Computed values

Task: estimate the transition-state theory on r²SCAN+rVV10 result for the etch step (*O)3SiF + CH3F(g) → (*O)2SiF2 + *OCH3 (CH3F breaking the Si-O back bond) on amorphous SiO2 with 4.1 × 10¹⁴ F atoms/cm² (attack on the 1.61 Å bond of the Si with pre-reaction bonds to F (1.56 Å) and O (1.61, 1.62, 1.64 Å), in a cell of 1.45 nm²) (remark: this method missed its lab check on barriers; one patch of a glass that a learned potential made; one site of one small amorphous model; other bonds change too; the surface is metastable, as it has a lower form).
Answer: log base 10 of the number of barrier crossings per second per open site from the gas at 25 °C and 1 Torr -36.7, log base 10 of the number of barrier crossings per second per open site from the gas at 250 °C and 1 Torr -20.1, log base 10 of the number of barrier crossings per second per open site from the gas at 600 °C and 1 Torr -11.0, log10 k (k in s⁻¹, reaction from the adsorbed state, 25 °C) -31.8, log10 k (k in s⁻¹, reaction from the adsorbed state, 250 °C) -13.1 and log10 k (k in s⁻¹, reaction from the adsorbed state, 600 °C) -3.1